- CCHCHCHCCC + O → CCCHCHCCC + OH reaction with all species adsorbed on Mo(110): rev-vdW-DF2 (remark: this method missed its lab check; the barrier may be far too high, as the path may not begin at the reactant's lowest pose) activation barrier from the separately adsorbed reactants 1.85 eV
- NH* + O* -> OH* + N* step on the Ru(0001) slab: r2SCAN+rVV10//rev-vdW-DF2 (remark: the same calculation in rev-vdW-DF2 missed its lab check) activation barrier from the separately adsorbed reactants 1.83 eV
- the reaction SiBr* + H* → HBr* + Si* on Si-terminated tetragonal MoSi2(112): rev-vdW-DF2 (remark: this method missed its lab check; the surface itself rearranges) activation barrier from the separately adsorbed reactants 1.33 eV
- reaction H2O* + O* → 2 OH* on Ru/Si-terminated CsCl-type RuSi(110): RPBE//rev-vdW-DF2 activation barrier from the separately adsorbed reactants 0.35 eV